Calculated properties

crystal; case; functional; remark; result
gaseous GaMeF2; name: difluoro(methyl)gallium; ωB97X-D3(BJ); -; "zero point energy (ZPE) 1.101 eV; lowest harmonic vibrational frequency 72 cm^-1; maximum harmonic wavenumber ν̃_max 3185 cm^-1"
gaseous WO2(NEtMe)2⁻; doublet, anion of: bis(ethylmethylamido)dioxotungsten; ωB97X-D3(BJ); -; zero point energy (ZPE) 6.154 eV
gaseous GeH2(NH3)⁻; doublet, in loosely held pieces, anion of: amminedihydridogermanium; ωB97X-D3(BJ); -; "zero point energy (ZPE) 1.269 eV; lowest harmonic vibrational frequency 53 cm^-1; maximum harmonic wavenumber ν̃_max 3595 cm^-1"
gaseous IrMeCl; name: chloro(methyl)iridium; ωB97X-D3(BJ); a ground state's spin is unsure; "zero point energy (ZPE) 0.981 eV; lowest harmonic vibrational frequency 62 cm^-1; maximum harmonic wavenumber ν̃_max 3162 cm^-1"